Calculated properties

| formula | system | theory | remark | adsorption energy (negative if bound) [eV] |
|---|---|---|---|---|
| OH adsorbed on amorphous SiO2 with 4.1 Si-CH3 per nm² | coverage 0.69 per nm², intact | r2SCAN+rVV10 | not checked against measurements; one small patch, and a learned potential made the glass; at best metastable, as a reacted form is lower in r2SCAN+rVV10; a bond of the surface opens | -1.42 |